Simulation summary

crystal; space group; system; method; remark; result
NbMnAu2; P4/mmm; neutral Au-on-Mn antisite, 32-atom cell, from the pure elements; HSE06; doubtful: it includes the strain energy of another functional's geometry; defect formation enthalpy ΔHf 0.36 eV
monoclinic ordered MgGa0.5AlIn0.5O4; Cm, No. 8; -; WC; -; calculated band-gap energy 2.52 eV
WMoS3Te; Pm; sheet, 1 layer; rev-vdW-DF2; -; calculated band-gap energy 1.42 eV
2H-zinc(II) sulfide; -; sodium-on-zinc substitution, substitution level 1/18; SevenNet-l3i5 (machine-learned potential); -; substitution energy 0.50 eV
orthorhombic ytterbium trifluoride; -; (010) facet, 16.9-Å-thick slab; SCAN+rVV10; 4f levels left out; ionization energy 9.68 eV
tetragonal Zn4AuPd3; P4/mmm, No. 123; -; BEEF-vdW; -; density of electronic states g(E) within roughly 0.2 eV on either side of the Fermi level 0.293 states/eV per atom
Hf6C3N2O; C2/m; -; r2SCAN-L; -; density of electronic states g(E) within roughly 0.4 eV on either side of the Fermi level 0.235 states/eV per atom
cubic GaRh3; Pm-3m, No. 221; -; OFR2; -; "density of electronic states g(E) within roughly 0.2 eV on either side of the Fermi level 1.123 states/eV per atom; mean Fermi speed 2.961 10⁵ m/s"